{"formula": "TiZr3N4", "sg": "P-1", "case": "neutral antisite Zr on the Ti sublattice (ZrTi), 32-site supercell, all Δμ = 0 relative to the elemental phases", "xc": "r2SCAN", "formation energy [eV]": -0.19}
{"formula": "(100) NiIrBaSi2 surface", "sg": "I-4m2", "case": "6.0 Å thick film", "xc": "r2SCAN", "surface energy [J/m2]": 1.22}